Simulation summary

crystal  case  theory  remark  binding energy, positive = bound, referenced to 2 separate H interstitial atoms 6.3 Å into the amorphous In₃GaZn₂O₈, at E_F = E_C(a-In₃GaZn₂O₈) [eV]
complex of one oxygen vacancy and 2 hydrogen atoms near the a-HfO₂/a-In₃GaZn₂O₈ interface  0.5 Å from interface 1 on the amorphous In₃GaZn₂O₈ side  DFT (r2SCAN)  one site in one model; not checked against measurements  -0.70